DFT results

Compound  Space group  Case  Functional  Remark  ⁹¹Zr quadrupole coupling constant C$_{Q}$ [MHz]  EFG asymmetry parameter η
monoclinic zirconium dioxide  -  F–F defect pair (F$_{\mathrm{O}}$–F$_{\mathrm{i}}$), charge -1, spin 1/2, on the O site with 3 Zr at a mean 2.09 Å, about C1 symmetry, nucleus: Zr with 7 O at 2.07 to 2.32 Å, 3.37 Å from the atom with the most spin  DFT-HSE06  not checked against measurements  -17.2  0.63
HfZrO$_{4}$ (HZO)  Pc  Ti–Y defect pair (TiHf–YZr), polar orthorhombic phase, Hf and Zr in alternate (001) planes, charge 0, spin 1/2, about C1 symmetry, nucleus: Zr with 7 O at 1.98 to 2.29 Å, 3.15 Å from the atom with the most spin  DFT-HSE06  not checked against measurements; a lower, rearranged state exists  -39.1  0.88